DFT results

| Compound | Symmetry | Case | Theory | Remark | Result |
|---|---|---|---|---|---|
| ZrPo | P6_3/mmc, No. 194 | +1.5% uniaxial strain along [1-100] | HSE | doubtful | average electron speed at the Fermi level 4.176 10⁵ m/s |
| ordered In0.6Al0.4Sb | C2/m, No. 12 | - | r²SCAN | - | enthalpy of formation -0.01 eV/atom |
| SnGe2SiSe8 | P-4, No. 81 | +1% biaxial strain in the (100) plane | WC | - | calculated E_g^dir 1.761 eV |
| Al4N2AsSb | Pmm2, No. 25 | - | HSE | - | lowest zone-center optical phonon frequency (negative if imaginary) 69.54 cm-1 |